Simulation summary

thermal ALD cycle Rh(CH<sub>2</sub>CHCH<sub>2</sub>)(CO)<sub>2</sub> / purge / N<sub>2</sub>H<sub>4</sub> / purge for Rh on Rh(211), doses: 10 Pa for 2 s then 100 Pa for 10 s, with 5 s purges by a mean-field microkinetic model on optB88-vdW//rev-vdW-DF2 (worse than guessing on published processes) (remark: this model missed its lab check; every site acts as a step edge in the model; the precursor already loosens a ligand as it lands; the model has no sink for the precursor's carbon, so any that stays limits growth; self-limited growth, with solid C favoured) → net Rh growth per cycle (100 °C) 0.70 atoms/nm², net Rh growth per cycle (200 °C) 2.8 atoms/nm², net Rh growth per cycle (300 °C) 15 atoms/nm²
thermal ALD of RhSi on Si-terminated MnP-type RhSi(011) (axes b < a < c) from [RhCl(CO)2]2, then SiH2Cl2, doses: 10 Pa for 2 s then 100 Pa for 10 s, with 5 s purges by a mean-field microkinetic model on rev-vdW-DF2 (worse than guessing on published processes) (remark: this model missed its lab check; growth from the precursor alone may be false; the model has no sink for the precursor's carbon, so any that stays limits growth; some by-products' volatility is assumed; saturation is unsure, as dense layers rebuild the surface; self-limited growth) → net Rh growth per cycle (200 °C) 3.7 atoms/nm², net Si growth per cycle (200 °C) 3.7 atoms/nm²